Relaxed structures from a DFT study of Zn on Si's site near the interface of amorphous SiO2 on amorphous InGaZnO4

They can include metastable forms and reference structures, such as a clean host or a free molecule. Learned potentials proposed many of the starting structures, and made any amorphous part.

A periodic cell (Ga20In20O150Si34Zn21, charge -1, net moment 1 μB), relaxed in r2SCAN:
245
Lattice="11 0 0 0 11 0 0 0 26.3236" pbc="T T T"
Si 9.446 10.043 0.044
O 10.02 0.5 0.214
O 7.761 9.946 0.169
Zn 8.996 2.027 0.383
O 6.836 4.716 0.416
O 1.567 7.554 0.51
O 4.315 4.034 0.62
Zn 0.416 5.901 0.598
Ga 6.398 0.107 0.776
O 7.056 1.772 0.837
O 2.082 2.531 0.756
O 2.285 10.477 0.863
In 5.361 5.977 1.011
O 9.542 6.173 1.078
O 6.529 7.72 1.2
O 10.068 9.071 1.21
In 8.526 7.728 1.847
O 9.194 3.266 1.92
Ga 0.944 8.74 1.942
Zn 2.883 3.984 2.056
In 1.928 1.036 2.215
O 1.046 4.816 2.207
O 6.006 10.701 2.518
Zn 4.582 9.38 2.74
Zn 7.746 2.366 2.782
Ga 10.692 3.642 2.832
O 4.313 5.493 2.775
O 2.732 8.496 2.881
O 0.744 10.307 3.115
O 5.952 2.894 3.196
O 0.043 7.536 3.15
O 0.479 2.075 3.36
O 3.504 10.975 3.429
O 3.119 2.594 3.457
O 8.134 8.583 3.694
Ga 5.552 4.552 3.846
O 6.999 5.677 3.934
Zn 0.79 5.931 3.929
Zn 3.652 7.04 3.853
Zn 7.42 10.344 3.854
O 8.486 0.973 4.05
In 5.039 1.246 4.051
Ga 2.208 9.898 4.195
O 5.12 8.261 4.356
O 10.346 4.542 4.483
In 10.55 0.668 4.59
In 9.927 8.175 4.78
Zn 6.822 7.426 4.918
O 2.384 6.154 4.989
Ga 2.49 2.21 5.159
In 8.395 4.917 5.329
O 6.216 10.957 5.312
O 1.648 0.576 5.422
O 4.731 4.611 5.5
O 7.19 3.256 5.714
O 2.551 9.034 5.743
O 10.359 9.92 5.699
O 4.168 1.853 5.925
O 8.578 6.942 5.861
Zn 5.062 9.369 6.005
O 0.151 7.054 6.135
In 7.843 1.306 6.266
O 10.014 1.894 6.273
O 1.819 3.56 6.29
Zn 10.827 3.671 6.33
Ga 3.114 4.981 6.322
Ga 1.854 7.537 6.555
Ga 5.628 3.595 6.809
O 6.218 7.992 6.984
O 9.412 4.796 7.3
In 1.965 10.515 7.275
O 2.955 6.388 7.487
Ga 9.935 6.659 7.504
O 6.077 1.873 7.633
Zn 9.961 9.917 7.592
O 4.226 10.17 7.573
O 8.083 10.63 7.55
Ga 4.466 0.999 7.666
O 6.526 4.986 7.785
O 3.952 3.91 7.92
Ga 7.491 8.918 7.917
O 1.563 8.652 8.229
O 2.712 1.262 8.265
Zn 10.297 1.686 8.313
O 9.189 8.196 8.27
O 0.263 0.028 8.444
Zn 5.686 6.674 8.435
O 8.458 2.271 8.467
Ga 2.349 3.039 8.463
Ga 7.939 4.066 8.613
O 0.517 3.268 8.748
O 0.303 6.206 8.798
Ga 6.827 1.47 9.377
In 2.259 6.967 9.429
O 4.33 7.643 9.516
O 6.816 9.081 9.639
O 5.021 0.714 9.706
Ga 10.747 4.703 9.655
In 4.733 9.625 9.743
Zn 4.82 4.111 9.839
O 6.598 3.3 9.949
O 8.92 4.912 9.955
Zn 0.896 9.638 9.966
O 3.103 3.049 10.257
O 6.277 6.138 10.486
O 3.467 5.567 10.6
O 2.817 10.119 10.745
O 7.664 0.699 10.837
In 8.348 9.646 10.908
O 10.308 10.32 10.867
In 3.133 1.128 10.954
O 1.374 8.006 11.116
O 0.517 4.974 11.323
Ga 7.917 5.847 11.257
Ga 4.759 6.736 11.347
O 9.756 2.51 11.434
Zn 2.343 4.271 11.538
O 8.972 7.294 11.687
Ga 10.568 0.892 11.826
In 7.722 2.654 11.793
O 1.264 1.596 11.965
O 4.743 8.506 12.056
O 5.705 2.493 12.367
In 0.131 6.901 12.361
Zn 10.563 3.828 12.614
O 7.614 4.626 12.607
In 2.684 8.94 12.724
O 7.577 9.483 12.842
O 3.595 1.087 13.044
O 4.563 5.705 13.087
O 9.921 0.056 13.418
O 2.185 6.857 13.406
Si 5.092 1.516 13.541
O 2.44 4.155 13.466
Ga 5.751 9.188 13.53
Zn 8.517 7.905 13.556
O 5.92 0.119 13.676
Zn 7.902 0.21 13.748
O 10.245 5.489 13.657
O 10.413 8.393 13.715
O 1.371 10.178 13.767
In 5.947 4.192 13.893
Si 3.109 5.607 13.9
In 1.894 2.006 13.987
O 8.208 2.102 14.024
O 10.854 2.681 14.152
Si 10.837 9.894 14.151
O 6.641 7.724 14.373
O 4.072 9.196 14.514
O 5.07 2.511 14.787
Si 9.46 2.547 14.982
Si 9.766 5.45 15.2
O 8.656 6.643 15.411
O 6.367 5.269 15.528
O 3.429 5.608 15.486
O 9.095 4.026 15.552
Si 7 6.706 15.601
O 10.39 10.037 15.719
O 2.109 1.99 15.969
O 0.046 5.691 16.143
Si 4.048 9.656 16.084
O 9.715 1.552 16.227
O 5.385 10.54 16.29
O 7.905 10.745 16.441
O 2.746 10.493 16.515
Si 9.506 0.008 16.657
Si 3.605 5.055 17.003
O 6.633 7.389 17.013
Si 2.472 0.981 17.143
O 4.425 3.69 17.054
O 4.192 8.408 17.086
Si 6.524 0.133 17.244
O 6.318 1.728 17.415
O 2.107 4.863 17.609
Si 0.613 5.475 17.63
Si 5.244 7.45 17.852
O 3.787 1.391 18.021
Si 4.976 2.489 17.956
O 4.452 6.057 17.957
O 1.265 0.902 18.218
O 9.908 10.762 18.192
O 0.662 6.953 18.293
O 10.615 4.527 18.482
O 6.519 10.449 18.709
Si 10.921 0.695 19.06
O 10.1 2.065 19.306
O 5.735 7.995 19.299
O 5.376 3.08 19.414
O 2.681 8.086 19.61
Si 1.242 7.348 19.733
Si 10.373 3.579 19.77
Si 5.953 9.502 19.886
O 4.457 9.915 20.377
O 0.275 0.01 20.471
O 3.166 3.974 20.475
O 0.235 8.376 20.469
O 1.425 6.018 20.624
O 0.696 3.515 20.685
Si 4.754 3.817 20.7
O 9.149 4.143 20.677
O 5.294 5.342 20.895
Si 3.399 8.809 20.882
Si 1.826 4.547 21.139
O 6.898 9.545 21.181
Si 0.655 9.698 21.319
O 2.235 9.6 21.678
O 4.06 7.627 21.784
O 5.034 2.98 22.036
Si 5.045 6.382 22.107
Si 8.826 3.942 22.259
O 6.18 0.711 22.437
O 7.622 2.911 22.436
O 6.485 6.967 22.478
O 1.975 4.658 22.745
O 10.886 9.723 22.714
Si 6.843 10.268 22.658
Si 6.197 2.257 22.922
O 8.947 7.928 22.861
O 10.217 3.515 22.972
O 8.45 5.338 23.016
O 8.402 10.499 23.094
Si 7.858 6.817 23.279
O 4.412 5.551 23.376
Si 9.495 9.359 23.407
O 6.1 9.38 23.765
Si 2.955 5.096 23.944
O 5.928 2.374 24.468
Si 10.568 3.57 24.554
O 2.365 6.423 24.687
O 0.757 2.494 24.794
O 3.029 3.778 24.926
O 7.574 6.9 24.886
O 9.781 9.266 24.986
O 2.976 0.992 25.132
O 2.841 9.173 25.055
O 9.108 3.239 25.243
O 10.855 5.029 25.226
Si 2.229 2.421 25.471
In 6.182 8.512 25.578
Si 2.749 7.658 25.68
In 8.6 5.215 25.872
Si 3.239 10.547 25.882
Zn 5.957 3.121 26.14
O 4.296 7.37 26.151
O 4.866 10.379 26.264

A periodic cell (Ga20In20O150Si34Zn21), relaxed in r2SCAN:
245
Lattice="11 0 0 0 11 0 0 0 26.3236" pbc="T T T"
O 10.029 0.518 0.036
Si 9.46 10.05 0.002
O 7.776 9.929 0.167
Zn 9.058 2.038 0.404
O 6.714 4.665 0.484
O 1.506 7.689 0.479
Zn 0.324 6.055 0.681
Ga 6.426 0.131 0.757
O 7.105 1.783 0.802
O 2.425 2.718 0.881
In 5.238 6.011 0.864
O 2.43 10.691 0.882
O 9.438 6.274 1.132
O 6.448 7.719 1.114
O 10.048 9.154 1.245
In 8.41 7.866 1.805
O 9.108 3.352 1.885
Ga 0.887 8.77 1.996
O 0.92 4.889 2.228
In 2.003 1.127 2.296
Zn 2.72 4.124 2.334
O 5.997 10.703 2.482
O 4.226 5.421 2.615
Zn 4.567 9.41 2.748
Zn 7.688 2.389 2.75
Ga 10.591 3.683 2.838
O 2.714 8.535 2.855
O 5.867 2.879 3.13
O 0.768 10.358 3.099
O 0.367 2.071 3.207
O 0.019 7.564 3.169
O 3.524 0.007 3.496
O 3.03 2.647 3.573
O 8.065 8.609 3.689
Ga 5.497 4.545 3.779
Zn 3.6 7.048 3.813
Zn 7.404 10.386 3.849
O 6.923 5.675 3.916
O 8.459 1.012 4.018
Zn 0.667 5.956 4.043
In 5.062 1.26 4.113
Ga 2.2 9.922 4.203
O 5.071 8.245 4.336
O 10.271 4.525 4.505
In 10.531 0.701 4.557
In 9.857 8.197 4.771
O 2.372 6.105 4.917
Zn 6.772 7.42 4.915
Ga 2.502 2.215 5.287
In 8.305 4.905 5.34
O 6.207 10.941 5.322
O 1.62 0.601 5.428
O 4.688 4.598 5.444
O 7.123 3.215 5.659
O 2.526 9.039 5.736
O 10.339 9.94 5.658
O 8.539 6.932 5.823
O 4.196 1.878 5.976
Zn 5.031 9.356 6.01
O 0.129 7.032 6.079
In 7.841 1.311 6.287
O 10 1.888 6.262
O 1.788 3.586 6.343
Ga 3.098 5.007 6.303
Zn 10.786 3.67 6.361
Ga 1.803 7.569 6.568
Ga 5.576 3.57 6.779
O 6.204 7.995 6.972
O 9.371 4.796 7.277
In 1.958 10.522 7.287
O 2.936 6.422 7.446
Ga 9.918 6.642 7.477
O 8.082 10.621 7.536
O 6.075 1.865 7.648
Zn 9.956 9.919 7.563
O 4.197 10.165 7.578
Ga 4.469 0.984 7.733
O 6.513 4.974 7.724
O 3.939 3.941 7.908
Ga 7.481 8.915 7.914
O 2.694 1.286 8.241
O 9.186 8.188 8.216
O 1.515 8.648 8.209
Zn 10.284 1.682 8.332
O 0.247 0.025 8.437
Zn 5.67 6.658 8.412
O 8.449 2.28 8.451
Ga 2.329 3.064 8.457
Ga 7.904 4.071 8.612
O 0.49 3.264 8.758
O 0.3 6.184 8.75
Ga 6.82 1.484 9.384
In 2.244 6.966 9.414
O 4.315 7.637 9.489
O 6.819 9.086 9.639
O 5.003 0.71 9.71
Ga 10.724 4.708 9.652
Zn 4.805 4.114 9.839
In 4.732 9.612 9.776
O 6.587 3.313 9.943
O 8.899 4.937 9.929
Zn 0.867 9.644 9.972
O 3.091 3.051 10.242
O 6.261 6.132 10.458
O 3.443 5.569 10.583
O 2.795 10.124 10.727
O 7.649 0.712 10.832
In 8.334 9.67 10.927
O 10.291 10.347 10.867
In 3.099 1.133 10.957
O 1.354 8.007 11.093
Ga 7.901 5.854 11.246
O 0.497 4.991 11.313
Ga 4.745 6.732 11.327
O 9.742 2.529 11.43
Zn 2.317 4.269 11.523
O 8.958 7.298 11.682
Ga 10.552 0.913 11.839
In 7.712 2.651 11.812
O 1.247 1.623 11.966
O 4.743 8.518 12.014
O 5.686 2.502 12.35
In 0.119 6.912 12.358
Zn 10.55 3.846 12.616
O 7.605 4.633 12.597
In 2.674 8.943 12.704
O 7.579 9.498 12.862
O 3.575 1.09 13.037
O 4.551 5.71 13.061
O 9.907 0.069 13.425
O 2.427 4.159 13.448
O 2.179 6.865 13.386
Si 5.075 1.519 13.523
Ga 5.748 9.191 13.504
Zn 8.512 7.906 13.553
O 5.908 0.127 13.656
O 10.266 5.502 13.677
O 10.408 8.407 13.707
O 1.366 10.192 13.732
Zn 7.888 0.206 13.834
In 5.93 4.194 13.877
Si 3.098 5.611 13.876
In 1.886 2.018 13.997
O 8.198 2.116 14.034
O 10.845 2.695 14.146
Si 10.838 9.907 14.137
O 6.616 7.703 14.331
O 4.062 9.196 14.472
O 5.048 2.513 14.77
Si 9.456 2.568 14.984
Si 9.766 5.469 15.213
O 8.644 6.657 15.392
O 6.365 5.259 15.513
O 3.421 5.598 15.461
O 9.095 4.044 15.559
Si 6.985 6.702 15.569
O 10.428 10.058 15.714
O 2.061 1.982 15.988
Si 4.039 9.645 16.044
O 9.723 1.576 16.231
O 0.02 5.716 16.191
O 5.393 10.504 16.257
O 7.918 10.765 16.333
O 2.751 10.496 16.479
Si 9.518 0.025 16.626
O 4.442 3.678 17.025
Si 3.603 5.03 16.969
O 6.608 7.391 16.974
O 4.159 8.385 17.033
Si 2.46 0.963 17.143
Si 6.544 0.117 17.18
O 6.316 1.704 17.376
O 2.112 4.798 17.58
Si 0.63 5.436 17.649
Si 5.215 7.439 17.804
Si 4.982 2.473 17.925
O 4.427 6.046 17.929
O 3.781 1.389 18.008
O 1.274 0.822 18.242
O 9.864 10.77 18.172
O 0.732 6.884 18.366
O 10.646 4.481 18.512
O 6.609 10.412 18.632
Si 10.915 0.63 19.068
O 5.708 7.989 19.246
O 10.16 2.025 19.376
O 5.406 3.077 19.376
O 2.742 8.143 19.579
Si 10.428 3.545 19.808
Si 1.381 7.285 19.77
Si 6.007 9.489 19.806
O 4.534 9.989 20.303
O 0.21 10.87 20.456
O 1.746 5.958 20.625
O 0.352 8.223 20.59
O 0.748 3.526 20.734
O 3.247 3.716 20.684
Si 4.856 3.797 20.699
O 9.226 4.111 20.745
O 5.192 5.391 20.793
Si 3.464 8.905 20.825
O 6.969 9.45 21.089
Si 1.937 4.469 21.198
Si 0.7 9.623 21.341
O 2.297 9.676 21.637
O 4.151 7.745 21.74
O 5.406 3.09 22.025
Si 5.092 6.463 21.992
O 6.295 0.642 22.261
Si 8.956 3.881 22.328
O 6.576 6.926 22.345
O 7.932 2.676 22.54
Si 6.911 10.184 22.553
O 2.029 4.646 22.833
O 10.962 9.623 22.759
Si 6.423 2.138 22.858
O 9.026 7.789 22.9
O 8.458 10.367 23.042
O 10.379 3.629 23.069
O 8.382 5.214 23.067
O 4.449 5.698 23.315
Si 7.868 6.73 23.265
Si 9.552 9.244 23.409
O 6.109 9.341 23.66
Si 2.995 5.356 23.883
O 6.072 2.11 24.399
O 2.337 6.641 24.587
Si 10.64 3.764 24.658
O 7.482 6.842 24.856
O 0.896 2.766 24.992
O 3.172 4.038 25.049
O 9.784 9.177 25.002
O 3.065 1.177 25.139
O 2.797 9.359 25.052
O 9.192 3.353 25.327
O 10.859 5.236 25.282
In 6.162 8.561 25.506
Si 2.349 2.552 25.617
Si 2.683 7.841 25.656
Zn 6.15 3.104 25.91
O 4.368 4.287 25.924
Si 3.313 10.699 25.869
In 8.512 5.252 25.981
O 4.216 7.505 26.12
O 4.937 10.458 26.151

A periodic cell (Ga20In20O150Si34Zn21), relaxed in r2SCAN:
245
Lattice="11 0 0 0 11 0 0 0 26.3236" pbc="T T T"
Si 9.422 10.022 0.048
O 9.974 0.486 0.236
O 7.738 9.916 0.178
Zn 8.96 2.021 0.372
O 6.894 4.679 0.453
O 1.563 7.543 0.523
O 4.419 4.048 0.648
Zn 0.429 5.883 0.607
O 2.179 2.543 0.737
Ga 6.385 0.089 0.785
O 7.024 1.764 0.836
O 2.253 10.475 0.853
In 5.34 5.931 1.036
O 9.536 6.135 1.081
O 6.529 7.662 1.202
O 10.054 9.05 1.21
In 8.518 7.698 1.847
O 9.194 3.237 1.924
Ga 0.94 8.742 1.933
Zn 2.994 3.956 2.013
In 1.933 1.041 2.2
O 1.077 4.787 2.192
O 6.007 10.683 2.532
Zn 4.575 9.373 2.744
Zn 7.739 2.358 2.788
Ga 10.706 3.638 2.818
O 4.29 5.512 2.833
O 2.738 8.498 2.892
O 0.054 7.514 3.138
O 0.739 10.296 3.115
O 5.961 2.881 3.241
O 0.465 2.053 3.328
O 3.5 10.976 3.421
O 3.108 2.587 3.46
O 8.139 8.567 3.691
Ga 5.543 4.55 3.861
O 6.998 5.668 3.941
Zn 0.826 5.91 3.897
Zn 3.654 7.051 3.884
Zn 7.43 10.328 3.859
O 8.48 0.971 4.059
In 5.044 1.226 4.065
Ga 2.202 9.9 4.197
O 5.128 8.268 4.374
O 10.36 4.532 4.474
In 10.549 0.661 4.582
In 9.937 8.159 4.769
Zn 6.829 7.418 4.923
O 2.376 6.162 5.014
Ga 2.498 2.204 5.17
In 8.408 4.91 5.322
O 6.227 10.941 5.322
O 1.642 0.573 5.423
O 4.733 4.598 5.519
O 7.207 3.256 5.74
O 2.553 9.036 5.746
O 10.334 9.916 5.686
O 4.167 1.828 5.934
O 8.581 6.934 5.859
Zn 5.07 9.366 6.023
O 0.147 7.069 6.147
In 7.84 1.297 6.271
O 10.018 1.888 6.28
O 1.824 3.555 6.296
Zn 10.835 3.673 6.33
Ga 3.119 4.978 6.338
Ga 1.858 7.529 6.549
Ga 5.641 3.598 6.827
O 6.229 7.992 6.993
O 9.418 4.792 7.301
In 1.983 10.512 7.278
O 2.966 6.395 7.494
Ga 9.936 6.659 7.509
O 6.083 1.871 7.644
Zn 9.964 9.908 7.579
O 4.235 10.167 7.585
O 8.089 10.638 7.572
Ga 4.473 0.997 7.683
O 6.526 4.985 7.807
O 3.954 3.905 7.929
Ga 7.495 8.924 7.932
O 1.563 8.66 8.238
O 2.716 1.256 8.282
Zn 10.3 1.686 8.31
O 9.192 8.197 8.275
O 0.261 0.027 8.439
Zn 5.684 6.678 8.443
O 8.47 2.273 8.486
Ga 2.353 3.037 8.475
Ga 7.949 4.071 8.618
O 0.519 3.262 8.754
O 0.31 6.203 8.796
Ga 6.833 1.464 9.39
In 2.261 6.966 9.431
O 4.329 7.647 9.523
O 5.031 0.712 9.72
Ga 10.752 4.702 9.657
O 6.822 9.082 9.654
Zn 4.83 4.12 9.843
In 4.74 9.624 9.77
O 6.607 3.292 9.963
O 8.924 4.926 9.958
Zn 0.891 9.629 9.957
O 3.112 3.051 10.264
O 6.27 6.134 10.488
O 3.466 5.571 10.602
O 2.811 10.12 10.747
O 10.313 10.331 10.849
O 7.672 0.695 10.859
In 8.363 9.615 10.928
In 3.124 1.128 10.951
O 1.365 8.016 11.111
O 0.523 4.981 11.323
Ga 7.916 5.864 11.252
O 9.765 2.519 11.422
Ga 4.755 6.742 11.351
Zn 2.349 4.274 11.543
O 8.957 7.324 11.682
Ga 10.572 0.899 11.821
In 7.738 2.668 11.803
O 1.264 1.606 11.965
O 4.745 8.516 12.056
O 5.715 2.506 12.381
In 0.135 6.907 12.365
Zn 10.576 3.834 12.612
O 7.615 4.643 12.604
In 2.682 8.952 12.729
O 7.575 9.487 12.862
O 3.596 1.093 13.041
O 4.558 5.714 13.087
O 9.912 0.056 13.399
O 2.183 6.866 13.4
Si 5.09 1.515 13.539
O 2.436 4.163 13.47
Ga 5.745 9.189 13.541
O 10.229 5.497 13.642
Zn 8.516 7.906 13.577
O 5.921 0.125 13.683
O 10.413 8.401 13.708
Zn 7.902 0.214 13.761
O 1.365 10.194 13.761
In 5.952 4.22 13.886
Si 3.104 5.615 13.904
In 1.89 2.008 13.99
O 8.206 2.109 14.016
O 10.849 2.686 14.145
Si 10.832 9.903 14.146
O 6.63 7.721 14.375
O 4.064 9.206 14.511
O 5.068 2.534 14.772
Si 9.457 2.557 14.979
Si 9.764 5.457 15.19
O 8.654 6.652 15.403
O 9.088 4.036 15.54
O 6.369 5.27 15.536
O 3.43 5.62 15.487
Si 6.997 6.711 15.61
O 10.379 10.049 15.709
O 2.115 1.99 15.969
O 0.052 5.694 16.118
Si 4.041 9.659 16.087
O 9.711 1.561 16.221
O 5.378 10.543 16.289
O 7.897 10.758 16.423
O 2.738 10.493 16.517
Si 9.497 0.018 16.652
O 4.416 3.694 17.05
Si 3.601 5.064 17.005
O 6.634 7.392 17.022
Si 2.466 0.981 17.148
O 4.191 8.403 17.076
Si 6.519 0.143 17.238
O 6.308 1.738 17.398
O 2.101 4.876 17.606
Si 0.608 5.497 17.613
Si 5.241 7.457 17.858
O 3.782 1.394 18.022
Si 4.969 2.494 17.954
O 4.452 6.061 17.962
O 1.256 0.903 18.216
O 0.658 6.987 18.249
O 9.895 10.772 18.186
O 10.6 4.557 18.465
O 6.524 10.466 18.707
Si 10.907 0.705 19.056
O 10.092 2.082 19.284
O 5.727 8.018 19.299
O 5.377 3.08 19.412
O 2.675 8.131 19.578
Si 10.369 3.596 19.746
Si 1.244 7.376 19.69
Si 5.94 9.527 19.883
O 4.444 9.951 20.36
O 0.246 0.019 20.47
O 3.167 3.943 20.498
O 1.455 6.025 20.538
O 0.231 8.379 20.453
O 0.693 3.534 20.657
Si 4.76 3.826 20.694
O 9.153 4.153 20.674
O 5.275 5.361 20.863
Si 3.386 8.841 20.86
Si 1.823 4.566 21.105
O 6.869 9.579 21.192
Si 0.638 9.703 21.308
O 2.219 9.618 21.665
O 4.06 7.657 21.753
O 5.085 3.009 22.038
Si 5.029 6.402 22.076
Si 8.856 3.936 22.253
O 7.676 2.868 22.433
O 6.149 0.712 22.531
O 6.481 6.957 22.457
O 1.928 4.737 22.707
O 10.868 9.714 22.705
Si 6.823 10.258 22.686
Si 6.234 2.276 22.919
O 8.936 7.913 22.866
O 10.245 3.51 22.972
O 8.444 5.316 23.024
O 8.383 10.486 23.111
O 4.387 5.571 23.339
Si 7.845 6.801 23.267
Si 9.484 9.348 23.407
O 6.085 9.351 23.78
Si 2.939 5.091 23.907
O 6.017 2.475 24.483
Si 10.574 3.542 24.558
O 2.361 6.385 24.723
O 0.743 2.462 24.847
O 3.016 3.722 24.793
O 7.556 6.87 24.878
O 9.771 9.258 24.988
O 2.983 0.966 25.115
O 2.834 9.148 25.062
O 9.105 3.215 25.23
O 10.836 5.012 25.231
Si 2.26 2.414 25.437
In 6.159 8.476 25.592
Si 2.749 7.634 25.692
In 8.624 5.213 25.825
Si 3.225 10.527 25.879
Zn 5.904 3.154 26.183
O 4.293 7.357 26.173
O 4.848 10.361 26.285

A periodic cell (Ga20In20O150Si34Zn21, charge +1, net moment 1 μB), relaxed in r2SCAN:
245
Lattice="11 0 0 0 11 0 0 0 26.3236" pbc="T T T"
Si 9.469 10.032 0.037
O 7.781 9.921 0.167
O 10.03 0.489 0.258
Zn 9.011 2.019 0.384
O 6.858 4.69 0.408
O 1.582 7.525 0.512
O 4.354 4.003 0.616
Zn 0.421 5.886 0.604
Ga 6.415 0.066 0.789
O 7.049 1.748 0.808
O 2.11 2.522 0.77
O 2.28 10.453 0.866
In 5.374 5.967 1.022
O 9.535 6.129 1.086
O 6.554 7.689 1.194
O 10.092 9.04 1.186
In 8.551 7.714 1.84
O 9.194 3.227 1.939
Ga 0.955 8.73 1.926
Zn 2.886 3.964 2.06
In 1.918 1.014 2.214
O 1.045 4.791 2.21
O 6.009 10.686 2.53
Zn 4.574 9.371 2.743
Zn 7.75 2.335 2.8
Ga 10.696 3.619 2.84
O 4.3 5.458 2.762
O 2.735 8.48 2.886
O 0.04 7.519 3.135
O 0.741 10.29 3.119
O 5.957 2.87 3.191
O 0.492 2.061 3.387
O 3.497 10.96 3.433
O 3.128 2.58 3.465
O 8.139 8.57 3.687
Ga 5.546 4.526 3.843
Zn 3.652 7.018 3.846
O 6.989 5.657 3.917
Zn 0.783 5.915 3.919
Zn 7.412 10.32 3.872
O 8.482 0.95 4.072
In 5.028 1.232 4.053
Ga 2.202 9.879 4.199
O 5.123 8.237 4.352
O 10.345 4.518 4.491
In 10.549 0.65 4.606
In 9.929 8.161 4.771
Zn 6.826 7.411 4.904
O 2.377 6.142 4.982
Ga 2.483 2.202 5.159
In 8.391 4.896 5.304
O 6.198 10.942 5.322
O 1.651 0.567 5.439
O 4.731 4.61 5.496
O 7.181 3.243 5.728
O 2.572 9.02 5.746
O 10.397 9.892 5.704
O 8.568 6.922 5.843
O 4.169 1.857 5.937
Zn 5.042 9.346 6.008
O 0.141 7.031 6.125
In 7.818 1.285 6.272
O 9.991 1.875 6.298
O 1.813 3.546 6.304
Zn 10.814 3.656 6.342
Ga 3.112 4.977 6.317
Ga 1.845 7.522 6.532
Ga 5.611 3.575 6.804
O 6.219 7.988 6.988
O 9.379 4.781 7.295
In 1.974 10.502 7.277
O 2.957 6.393 7.476
Ga 9.923 6.642 7.495
O 8.106 10.62 7.541
Zn 9.972 9.885 7.586
O 4.225 10.169 7.585
Ga 4.464 0.996 7.663
O 6.073 1.867 7.668
O 6.481 4.948 7.834
O 3.935 3.904 7.902
Ga 7.489 8.921 7.921
O 1.53 8.647 8.218
O 2.711 1.252 8.299
Zn 10.266 1.669 8.319
O 9.179 8.177 8.264
O 0.258 0.024 8.448
Ga 2.322 3.042 8.427
Zn 5.668 6.68 8.417
O 8.437 2.269 8.532
Ga 7.94 4.07 8.604
O 0.488 3.253 8.733
O 0.295 6.184 8.781
Ga 6.802 1.478 9.431
In 2.241 6.961 9.411
O 4.312 7.658 9.505
O 6.813 9.121 9.64
O 5.014 0.717 9.747
Ga 10.74 4.689 9.656
Zn 4.796 4.138 9.788
In 4.727 9.633 9.757
Zn 0.863 9.617 9.946
O 6.554 3.29 10.031
O 8.909 4.924 9.95
O 3.076 3.069 10.229
O 6.277 6.183 10.466
O 3.467 5.579 10.576
O 2.786 10.109 10.728
In 3.056 1.126 10.843
O 10.271 10.33 10.819
O 7.636 0.733 10.932
In 8.324 9.632 10.944
O 1.357 8.017 11.099
Ga 7.925 5.915 11.209
O 0.523 4.994 11.31
Ga 4.744 6.773 11.304
O 9.79 2.559 11.41
Zn 2.355 4.285 11.527
O 8.963 7.358 11.677
Ga 10.529 0.902 11.768
In 7.779 2.719 11.802
O 1.234 1.577 11.915
O 4.737 8.531 12.05
In 0.13 6.913 12.352
O 5.72 2.609 12.503
Zn 10.632 3.844 12.629
O 7.642 4.697 12.576
In 2.668 8.961 12.715
O 7.554 9.487 12.886
O 3.587 1.103 12.958
O 4.539 5.747 13.055
O 9.908 0.074 13.37
O 2.425 4.162 13.447
O 2.17 6.879 13.397
Si 5.05 1.472 13.5
O 10.249 5.508 13.648
Zn 8.532 7.919 13.585
Ga 5.736 9.16 13.551
O 5.9 0.133 13.695
Zn 7.899 0.231 13.73
O 10.435 8.427 13.689
In 5.993 4.391 13.832
O 1.37 10.255 13.757
In 1.822 1.891 13.933
Si 3.083 5.615 13.881
O 8.198 2.129 13.993
Si 10.832 9.931 14.127
O 10.849 2.678 14.159
O 6.629 7.7 14.391
O 4.051 9.197 14.513
O 5.082 2.616 14.672
Si 9.441 2.565 14.974
Si 9.788 5.466 15.197
O 8.681 6.669 15.407
O 9.089 4.05 15.528
O 3.462 5.611 15.455
O 6.406 5.268 15.564
Si 7.029 6.719 15.637
O 10.379 10.074 15.687
O 2.312 1.923 15.858
O 0.071 5.681 16.133
Si 4.035 9.612 16.101
O 9.666 1.565 16.216
O 5.365 10.515 16.284
O 7.889 10.725 16.425
Si 9.485 0.015 16.645
O 2.735 10.431 16.573
O 4.446 3.644 16.953
Si 3.633 5.031 16.963
Si 2.495 0.959 17.116
O 6.667 7.384 17.052
O 4.209 8.347 17.071
Si 6.511 0.106 17.236
O 6.298 1.706 17.364
O 2.139 4.828 17.567
Si 0.646 5.451 17.618
Si 4.974 2.479 17.93
O 4.498 5.999 17.939
Si 5.26 7.416 17.871
O 3.78 1.388 18.031
O 1.212 0.996 18.091
O 9.904 10.766 18.172
O 0.7 6.92 18.292
O 10.653 4.492 18.46
O 6.499 10.441 18.706
Si 10.931 0.708 19.015
O 10.088 2.053 19.318
O 5.724 7.987 19.316
O 5.383 3.125 19.355
O 2.694 8.051 19.629
Si 1.246 7.327 19.743
Si 10.397 3.565 19.761
Si 5.931 9.501 19.891
O 0.378 0.002 20.383
O 3.175 3.992 20.447
O 4.436 9.911 20.38
O 0.234 8.368 20.451
O 0.718 3.488 20.68
Si 4.763 3.849 20.65
O 9.184 4.16 20.668
O 1.405 6.004 20.652
O 5.308 5.362 20.876
Si 3.395 8.791 20.9
Si 1.835 4.532 21.14
O 6.873 9.59 21.19
Si 0.663 9.7 21.282
O 2.226 9.566 21.699
O 4.076 7.627 21.808
O 5.07 2.981 21.967
Si 5.064 6.383 22.107
Si 8.87 3.95 22.244
O 7.666 2.899 22.405
O 6.143 0.717 22.55
O 6.51 6.962 22.468
O 10.844 9.791 22.646
O 2.01 4.614 22.747
Si 6.819 10.258 22.687
Si 6.226 2.294 22.865
O 8.962 7.936 22.86
O 10.246 3.505 22.971
O 8.474 5.33 23.021
O 8.367 10.497 23.131
Si 7.882 6.816 23.268
O 4.443 5.529 23.37
Si 9.498 9.379 23.391
O 6.064 9.353 23.769
Si 2.987 5.074 23.939
O 5.983 2.557 24.421
Si 10.587 3.553 24.553
O 2.386 6.395 24.684
O 0.78 2.486 24.81
O 3.067 3.758 24.937
O 7.592 6.888 24.879
O 9.824 9.295 24.965
O 2.856 9.149 25.063
O 3.008 0.979 25.152
O 9.123 3.219 25.238
O 10.855 5.019 25.225
Si 2.254 2.408 25.481
In 6.186 8.484 25.577
Si 2.761 7.631 25.677
In 8.627 5.213 25.831
Si 3.248 10.521 25.891
Zn 5.973 3.1 26.174
O 4.31 7.344 26.156
O 4.875 10.355 26.278
